DFT results

Within HSE06, cubic TiAuZn2 [Fm-3m] is found to have a V/N of 15.3 Å^3/atom.

tetragonal AgHg2AlTe4 [I-42m] (pressure: 6 GPa) was studied in r2SCAN0, where its V/N equals 29.4 Å^3/atom.

rhombohedral Y6BiO12 [R-3] ((11-20) plane strained biaxially by -4.5%) was studied in MACE-MPA-0 (machine-learned potential), where its V/N equals 13.7 Å^3/atom.

Within r²SCAN, orthorhombic LaPd4Zn [Cmmm] is found to have a V/N of 18.1 Å^3/atom.

Within MACE-MPA-0 (machine-learned potential), tetragonal CaPt2Ge2 [I4/mmm] is found to have a V/N of 19.3 Å^3/atom.

Within LAK, Be3ZnSe4 [P-43m] (at 7.5 GPa) is found to have a V/N of 17.5 Å^3/atom.

tetragonal GaMoO4F [P4/nmm] (pressure: 4 GPa) was studied in HSE12s, where its V/N equals 12.5 Å^3/atom.

Within r²SCAN, tetragonal Mg2Ti2Pd [I4/mmm] is found to have a V/N of 18.1 Å^3/atom.

NbRuIrCo [Pmmm] was studied in r²SCAN, where its V/N equals 13.8 Å^3/atom.

orthorhombic InAl2P2Sb [Imm2] was studied in PET-OMAD-S (machine-learned potential), where its V/N equals 24.4 Å^3/atom.

tetragonal RbKMg2Sb2 [P4mm] was studied in PBEsol+D3(BJ), where its V/N equals 30.1 Å^3/atom.

cubic MgRuIrGa [F-43m] was studied in PET-OMat-S (machine-learned potential), where its V/N equals 14.4 Å^3/atom.

Within SevenNet-0 (machine-learned potential), orthorhombic InGa2AlAs4 [Pmm2] ((100) plane strained biaxially by +1.6%) is found to have a V/N of 25.6 Å^3/atom.

tetragonal perovskite SrHfO3 ((110) plane strained biaxially by +0.75%) was studied in PET-OMat-S (machine-learned potential), where its V/N equals 14.0 Å^3/atom.

hexagonal CaAu3B [P-6m2] was studied in r2SCAN+SOC, where its V/N equals 17.7 Å^3/atom.

tetragonal Pt4Cu [I4/m] was studied in EAM (force field), where its V/N equals 14.1 Å^3/atom.

Within r²SCAN, Sc2Hf2O5Se2 [I4/mmm] is found to have a V/N of 16.0 Å^3/atom.

TlLiZn3O4 [Cm] was studied in PBEsol, where its V/N equals 12.3 Å^3/atom.

Ga7N2P2As3 [R3m] (+0.75% biaxial strain in the (0001) plane) was studied in PET-OMat-S (machine-learned potential), where its V/N equals 19.6 Å^3/atom.

tetragonal LaY2Au2Zn [I4mm] was studied in MACE-MPA-0 (machine-learned potential), where its V/N equals 24.6 Å^3/atom.

Within HSE06, tetragonal GaVO4 [I-4] is found to have a V/N of 20.8 Å^3/atom.

Within HSE06, monoclinic CdZn3SeTe2S [Pm] is found to have a V/N of 26.6 Å^3/atom.

orthorhombic HgZn4S3Te2 [Imm2] was studied in PET-OMat-S+D3(BJ) (machine-learned potential), where its V/N equals 24.0 Å^3/atom.

InPtAl5 [P4/mmm] was studied in PBEsol, where its V/N equals 18.0 Å^3/atom.